[r2SCAN] LaCu₆Al₅ in Fddd: average volume per atom = 14.8 Å³/atom
[r2SCAN] Y5ZrIn6 in C2/m: shortest Zr–In distance = 3.20 Å, shortest Y–In distance = 3.24 Å
[r²SCAN+rVV10] Ba₄Sb₂SiSe₁₁ in Cmc2₁: hole effective mass along [100] = 0.50 m0, hole effective mass along the c axis = 1.2 m0, hole effective mass along b = 10 m0
[r²SCAN+rVV10] LiTlNbCl₆ in P-31c: ab-plane hole mass = 22 m0, hole effective mass along the c axis = 6.5 m0
[r2SCAN] ordered ScCu₂Ga₁.₅Al₀.₅ in P-4m2: unscreened Drude ħω_p = 5.93 eV, lowest bare plasma energy over all polarisations = 5.58 eV, lowest bulk plasmon energy = 14.37 eV, −ε′/ε″ (633 nm) = 0.36, absorptance averaged over the solar spectrum in the opaque limit = 36 %, T_vis of a 10 nm film = 37 %
[r²SCAN + spin-orbit coupling] LiInP₂Se₆ in C2: r²SCAN energy gap with spin-orbit interaction = 1.56 eV
[r2SCAN] Sc2RuCu2 in I4/mmm: CIE L* = 76, CIELAB red-green coordinate a* = -3, yellowness (b*) = 7, chroma C* = 8
[r2SCAN] Cs4HfSe4 in I-42m: r2SCAN Eg w/o SOC = 3.16 eV
[r2SCAN] Mg₁₄MnZn in P-6m2: average volume per atom = 21.3 Å³/atom
[r2SCAN] Ti₄AuSiN₂ in P-6m2: electronic density of states N(EF) with SO coupling = 0.39 per eV per atom
[r2SCAN] LaGaTeO₆ in P-31c: electron DOS mass mde = 0.60 m0, effective density of states for electrons at T = 300 K = 1.2e+19 per cm³, energy of the next conduction band above the lowest one = 0.43 eV, hole effective mass mp* = 4.1 m0, hole DOS effective mass = 11 m0, Nv at 300 K = 9.5e+20 per cm³
[r2SCAN] ScMg₃Ag in Pnma: scandium 3d occupation number per atom = 2.0, Sc 3d-band center vs. EF (occupied states) = -0.93 eV, silver 4d occupation number per atom = 9.9, Ag 4d-band center vs. EF (occupied states) = -5.26 eV